We ran DFT-r2SCAN on a neutral Ge monovacancy (VGe) in ordered Ge0.5Si0.5O2 (P-421m) (cell size N_atoms = 24) and found that its total magnetization of the cell is 3.969 μB and its max. atomic spin moment ms is 0.498 μB.
We ran BEEF-vdW on the (100) facet of SrZnGa intermetallic (Imm2) (9.2 Å thick film) (remark: doubtful: it includes the strain energy of another functional's geometry) and found that its surface energy is 0.8 J/m2.
We ran PET-OMat-S (machine-learned potential) on ScTiPd2 intermetallic (P4/mmm) and found that its frequency of the lowest Γ-point optical mode (negative values denote imaginary frequencies) is 86.76 cm⁻¹.
We ran PET-OMat-S (machine-learned potential) on TaCoAl2 intermetallic (P4/mmm) and found that its Voigt–Reuss–Hill shear modulus is 88.61 GPa, its modulus of elasticity (Hill average) is 224.9 GPa, its second-order elastic constant C11 is 284.0 GPa, its second-order elastic constant C12 is 84.48 GPa, its second-order elastic constant C13 is 128.0 GPa and its second-order elastic constant C33 is 215.7 GPa.
When TiSnSe4 (C2/m) is calculated with rVV10, the a-axis lattice constant is 24.67 Å, the unit cell dimension b is 3.740 Å, the unit-cell parameter c is 6.753 Å, the D_calc is 5.341 g/cc, the mean nearest-neighbour (NN) spacing is 2.635 Å and the lattice parameter β (conventional cell) is 105.6 degrees.
When the (001) facet of lithium barium tantalum nitride Li3Ba2TaN4 (C2/c) (14.4 Å thick film) is calculated with BEEF-vdW (remark: doubtful: it includes the strain energy of another functional's geometry), the surface energy is 0.9 J/m2.
We ran HISS on the (11-20) facet of yttrium platinum telluride Y2PtTe (R-3m) (10.2 Å thick film) (remark: doubtful: it includes the strain energy of another functional's geometry) and found that its surface energy is 1.0 J/m2.
When Cu substituting for Ni (site 2 of 5) in MnFe5CoNi5 (P4mm) (20% Cu) is calculated with DFT (LDA), the N(E) within ~0.4 eV of EF is 1.133 states/eV per atom, the degree of spin polarisation around EF is -8.85 %, the total magnetization of the cell is 14.49 μB and the max. atomic spin moment ms is 2.364 μB.